Calculated properties

Q: What does EAM (force field) give for Ta₃Pd in Cmmm (remark: doubtful: it relaxed to a cell whose proportions differ from the given one's by over 8%; without LO-TO splitting)?
A: The top zone-centre optical mode is 171 cm-1.

Q: What does PET-OMat-S (machine-learned potential) give for Ta₂Cd in I4/mmm (remark: without LO-TO splitting)?
A: The top zone-centre optical mode is 173 cm-1.